DFT results

Compound, Space group, Method, Volume [A^3/atom]
Ba2MnSi2O7, P-421m, r2SCAN+U, 16
praseodymium magnesium nickel hydride (PrMgNi4H4), #31, r2SCAN meta-GGA, 10